r²SCAN+rVV10 predicts that a Ni dopant on a Bi site in MgBi2O6 (space group P42/mnm, no. 136) (1 of 8 replaced) has a calculated gap between filled and empty levels of 0.049 eV.
HSE06 predicts that an Al dopant on an In site in InGa3As2Sb2 (space group C2, no. 5) (1 of 4 replaced) has a lattice constant a of 13.32 Å, a lattice constant b of 5.998 Å, a lattice constant c of 6.000 Å, a mean distance from the doped site to its 4 nearest neighbours of 2.587 Å and a change in volume per atom of -1.223 %.
r²SCAN+rVV10 gives Sc2CrF8(110) surface (space group C2/m, no. 12) (15.3 Å thick film) an ionization energy of 5.50 eV.
PBEsol predicts that the (001) surface of TmAu2 (space group I4/mmm) (4.5 Å film) has a work function of 4.58 eV.
PBEsol gives a S dopant on a Se site (site 4 of 10) in Nb3Se5 (space group P1, no. 1) (1 of 30 replaced) (remark: doubtful: the cell isn't fully relaxed) a substitution energy of -0.44 eV.
r²SCAN+D3(BJ) predicts that an Au dopant on a Zn site in CsCl-type YbZn (1 of 16 replaced) has a substitution energy of -1.15 eV.
rVV10 predicts that a sheet of Pt5Se9Te (space group Cm, no. 8) (2-layer) has a cleavage energy of 0.57 J/m2.
PBEsol predicts that NpCu2Ge2(100) surface (space group I4/mmm, no. 139) (8.0 Å thick film) (remark: doubtful) has a density of states within about 0.2 eV of the Fermi level of 1.776 states/eV per atom and a spin polarisation near the Fermi level of 80.44 %.
r2SCAN gives CrIr4(001) surface (space group I4/m, no. 87) (5.7 Å thick film) a mean distance to the nearest neighbour of 2.617 Å, a distance between the film's outermost nuclei of 3.890 Å and a shortest distance between two atoms of 2.592 Å.
HSE06 gives Y3Ag2Al (space group C2/m) a density of states within about 0.4 eV of the Fermi level of 0.578 states/eV per atom.
PBEsol predicts that a neutral Ni-on-Ga antisite in NiZnGa (space group P42/mmc) (24-atom cell, from the pure elements) has a formation energy of 0.97 eV.
PBEsol gives the (100) surface of Ba2Sr3Pd (space group Immm) (8.8 Å film) a work function of 2.54 eV.
PBEsol gives Mg2Ir2Al (space group Immm, no. 71) a density of states within about 0.4 eV of the Fermi level of 0.409 states/eV per atom.
PBEsol gives PdAu4Ag4(001) surface (space group I4/mmm, no. 139) (8.0 Å thick film) a surface energy of 1.28 J/m2.
r2SCAN gives Pt5GaAs (space group P4/mmm) a density of states within about 0.4 eV of the Fermi level of 0.210 states/eV per atom.
r2SCAN gives a Te dopant on a Br site (site 1 of 2) in Na2AgSbBr6 (space group R3, no. 146) (1 of 24 replaced) a net spin moment of the cell of 1 μB and a largest spin moment on one atom of 0.429 μB.
r2SCAN predicts that Rb3O4F(100) surface (space group I4/mmm, no. 139) (4.0 Å thick film) has a mean distance to the nearest neighbour of 1.999 Å, a distance between the film's outermost nuclei of 2.654 Å and a shortest distance between two atoms of 1.330 Å.
r²SCAN+rVV10 gives a W dopant on a Fe site (site 5 of 7) in Fe11Co2Pt2Ni (space group Pmm2, no. 25) (1 of 22 replaced) (remark: doubtful: it includes the strain energy of another functional's geometry) a substitution energy of 1.36 eV.
PET-OMAD-S (machine-learned potential) gives Be2Cu4SiGeSe8 (space group Imm2, no. 44) a formation energy of -0.35 eV/atom.
SevenNet-0 (machine-learned potential) predicts that Cs2PdS2 (space group Immm, no. 71) has a bulk modulus of 29 GPa.
r2SCAN gives Ca3Cu2Al7(100) surface (space group C2/m, no. 12) (9.0 Å thick film) a mean distance to the nearest neighbour of 2.668 Å, a distance between the film's outermost nuclei of 7.541 Å and a shortest distance between two atoms of 2.393 Å.
PBEsol gives a B dopant on a N site in Ti2ZnN (space group P63/mmc, no. 194) (1 of 8 replaced) a density of states within about 0.4 eV of the Fermi level of 0.583 states/eV per atom.
PBEsol predicts that Zn substituting for Fe in FeCo2Pt (space group P4/mmm) (25% Zn) has a lattice constant a of 3.627 Å, a lattice constant c of 3.656 Å, a mean distance from the doped site to its 12 nearest neighbours of 2.601 Å and a change in volume per atom of 0.605 %.
PBEsol gives Mg3ZrAu2 (space group Pmc21, no. 26) a lowest optical phonon at the zone centre (negative if imaginary) of 40.79 cm⁻¹.